{"formula": "CN8Si5", "sg": "I-4", "case": "uniaxial ε_[001] = -1.5%, ε⊥ = 0", "xc": "GFN1-xTB (tight binding)", "effective mass of electrons [m_0]": 0.93}
{"formula": "Ir4ZnZr", "sg": "F-43m", "xc": "DFT-LDA", "volume per atom [Å3/atom]": 15.9}
{"formula": "In2GaAlO6", "sg": "R3", "xc": "SevenNet-0+D3(BJ) (machine-learned potential)", "E_form [eV per atom]": -2.07}
{"formula": "Si4C3Ge", "sg": "Cm", "case": "-2% uniaxial strain along [001]", "xc": "optB88-vdW", "density of states N(E) averaged over approximately EF ± 0.2 eV [states/eV per atom]": 0.106}